Calculated properties

compound & symmetry & system & theory & remark & result \\
\hline
Sr2Pd4InAs3 & C222 & Ca substituting for Sr, 1 in 6 & DFT (PBEsol) & - & DOS near E$_F$ (about ±0.4 eV) 0.527 states/eV per atom \\
RbBrCl$_2$ & R$\bar{3}$m, #166 & neutral Br antisite on the Cl site ($\mathrm{Br_{Cl}}$), 48-site supercell & r2SCAN+D3(BJ) & - & computed width of the largest electronic gap close to E$_F$ 2.550 eV; computed energy separation between the highest filled and lowest empty states 2.550 eV \\
CaMgAuIn & C2/m, #12 & (110) slab, thickness t = 4.1 Å & HSE12s+SOC & doubtful: it includes the strain energy of another functional's geometry & surface energy 0.84 J/m2 \\
AuSn$_4$Sb & C2/c, #15 & (010) slab, thickness t = 8.7 Å & hybrid DFT (HSE06) & doubtful: it includes the strain energy of another functional's geometry & surface energy 0.49 J/m2 \\
CuCo$_2$As$_2$O$_8$ & P$\bar{1}$, #2 & (001) slab, thickness t = 6.2 Å & DFT (r2SCAN) & - & net magnetic moment μ 0.54 μB/atom \\
AgCu & P4/nmm, #129 & (101) slab, thickness t = 8.3 Å & hybrid DFT (HSE06) & - & DOS near E$_F$ (about ±0.2 eV) 0.238 states/eV per atom \\
Ti4Fe & I4/m & - & DFT (PBEsol) & - & lowest Γ-point phonon frequency excluding acoustic modes (imaginary reported as negative) 94.20 cm^-1 \\
Fe4CoPt3 & C2/m & Cu substituting for Pt (next to 4 Co and 8 Fe), 1 in 12 & hybrid DFT (HSE06) & doubtful: the cells may differ in a second way, such as a distortion that only some of them made, so their differences needn't come from the stated change & DOS near E$_F$ (about ±0.4 eV) 0.230 states/eV per atom; spin polarisation of the electronic states near the Fermi level -13.39 %; M$_{tot}$ per cell 65.29 Bohr magnetons; maximum site-projected spin moment 3.576 Bohr magnetons \\